the reaction Mo(CH2CHCH2)* + O* → Mo(CH2CCH2)* + OH* on Mo(321); r²SCAN+rVV10//rev-vdW-DF2 (remark: the same calculation in rev-vdW-DF2 missed its lab check); Ea relative to separately adsorbed reactants: 1.71 eV